First-principles data

When HfZrCo2H6 (Amm2) is calculated with DFT-r2SCAN, the plasma frequency is 2.31 eV, the rms Fermi velocity is 2.47 ×10⁵ m/s, the resistivity times mean free path is 24.7 ×10⁻¹⁶ Ω m², the lowest plasma frequency is 1.62 eV, the highest plasma frequency is 2.62 eV and the resistivity times mean free path along best axis is 19.4 ×10⁻¹⁶ Ω m².
We ran DFT-r2SCAN on Pd5Zn (Cmmm, #65) and found that its plasma frequency is 5.15 eV, its rms Fermi velocity is 3.82 ×10⁵ m/s, its resistivity times mean free path is 9.35 ×10⁻¹⁶ Ω m², its lowest plasma frequency is 4.47 eV, its highest plasma frequency is 5.91 eV and its resistivity times mean free path along best axis is 7.25 ×10⁻¹⁶ Ω m².
We ran DFT-r2SCAN on ZrPt5As (P4/mmm) and found that its plasma frequency is 2.63 eV, its rms Fermi velocity is 3.45 ×10⁵ m/s, its resistivity times mean free path is 26.7 ×10⁻¹⁶ Ω m², its lowest plasma frequency is 2.25 eV, its highest plasma frequency is 2.81 eV and its resistivity times mean free path along best axis is 23.6 ×10⁻¹⁶ Ω m².
We ran DFT-r2SCAN on ScPd8Te2 (Immm) and found that its plasma frequency is 3.09 eV, its rms Fermi velocity is 3.20 ×10⁵ m/s, its resistivity times mean free path is 19.5 ×10⁻¹⁶ Ω m², its lowest plasma frequency is 2.63 eV, its highest plasma frequency is 3.70 eV and its resistivity times mean free path along best axis is 15.0 ×10⁻¹⁶ Ω m².
When Li2PdIn (F-43m, #216) is calculated with DFT-r2SCAN, the plasma frequency is 7.34 eV, the rms Fermi velocity is 9.67 ×10⁵ m/s and the resistivity times mean free path is 9.04 ×10⁻¹⁶ Ω m².
We ran DFT-r2SCAN on Pd6In2B (P4/mmm, #123) and found that its plasma frequency is 3.67 eV, its rms Fermi velocity is 4.52 ×10⁵ m/s, its resistivity times mean free path is 18.5 ×10⁻¹⁶ Ω m², its lowest plasma frequency is 3.26 eV, its highest plasma frequency is 3.86 eV and its resistivity times mean free path along best axis is 17.0 ×10⁻¹⁶ Ω m².
We ran DFT-r2SCAN on Ba2Ag2Au3 (Cmcm) and found that its plasma frequency is 2.83 eV, its rms Fermi velocity is 5.62 ×10⁵ m/s, its resistivity times mean free path is 36.5 ×10⁻¹⁶ Ω m², its lowest plasma frequency is 2.49 eV, its highest plasma frequency is 3.07 eV and its resistivity times mean free path along best axis is 32.9 ×10⁻¹⁶ Ω m².
We ran DFT-r2SCAN on YNi2Sn (Fm-3m, #225) and found that its plasma frequency is 3.99 eV, its rms Fermi velocity is 3.78 ×10⁵ m/s and its resistivity times mean free path is 12.2 ×10⁻¹⁶ Ω m².
When SrPd2PtAs (P4/nmm, #129) is calculated with DFT-r2SCAN, the plasma frequency is 3.53 eV, the rms Fermi velocity is 4.42 ×10⁵ m/s, the resistivity times mean free path is 18.7 ×10⁻¹⁶ Ω m², the lowest plasma frequency is 3.13 eV, the highest plasma frequency is 4.23 eV and the resistivity times mean free path along best axis is 12.5 ×10⁻¹⁶ Ω m².
We ran DFT-r2SCAN on Ba2Pt4GaGe3 (P-4m2) and found that its plasma frequency is 4.07 eV, its rms Fermi velocity is 4.88 ×10⁵ m/s, its resistivity times mean free path is 15.3 ×10⁻¹⁶ Ω m², its lowest plasma frequency is 3.03 eV, its highest plasma frequency is 4.50 eV and its resistivity times mean free path along best axis is 12.1 ×10⁻¹⁶ Ω m².
We ran r²SCAN+rVV10 on Y5Sb4Te (I4/m) and found that its plasma frequency is 3.19 eV, its rms Fermi velocity is 7.40 ×10⁵ m/s, its resistivity times mean free path is 36.0 ×10⁻¹⁶ Ω m², its lowest plasma frequency is 3.14 eV, its highest plasma frequency is 3.31 eV and its resistivity times mean free path along best axis is 33.4 ×10⁻¹⁶ Ω m².
When SrZn13 (Fm-3c, #226) is calculated with DFT-r2SCAN, the plasma frequency is 3.62 eV, the rms Fermi velocity is 7.06 ×10⁵ m/s and the resistivity times mean free path is 29.3 ×10⁻¹⁶ Ω m².
When PbEuBr4 (R-3m, #166) is calculated with r²SCAN+rVV10, the plasma frequency is 0.29 eV, the rms Fermi velocity is 1.28 ×10⁵ m/s, the lowest plasma frequency is 0.06 eV, the highest plasma frequency is 0.36 eV, the resistivity times mean free path along best axis is 750 ×10⁻¹⁶ Ω m² and the spin polarisation of current is -5 %.
When TiTa3Ru4 (Pmmm, #47) is calculated with DFT-r2SCAN, the plasma frequency is 4.68 eV, the rms Fermi velocity is 3.90 ×10⁵ m/s, the resistivity times mean free path is 9.66 ×10⁻¹⁶ Ω m², the lowest plasma frequency is 3.75 eV, the highest plasma frequency is 5.22 eV and the resistivity times mean free path along best axis is 8.03 ×10⁻¹⁶ Ω m².
We ran DFT-r2SCAN on Ni2Pt6Ga (P42/mnm) and found that its plasma frequency is 4.26 eV, its rms Fermi velocity is 3.80 ×10⁵ m/s, its resistivity times mean free path is 11.4 ×10⁻¹⁶ Ω m², its lowest plasma frequency is 4.22 eV, its highest plasma frequency is 4.34 eV and its resistivity times mean free path along best axis is 10.1 ×10⁻¹⁶ Ω m².
When CaHfZn17 (R3m) is calculated with DFT-r2SCAN, the plasma frequency is 3.90 eV, the rms Fermi velocity is 6.34 ×10⁵ m/s, the resistivity times mean free path is 21.6 ×10⁻¹⁶ Ω m², the lowest plasma frequency is 3.88 eV, the highest plasma frequency is 3.93 eV and the resistivity times mean free path along best axis is 21.6 ×10⁻¹⁶ Ω m².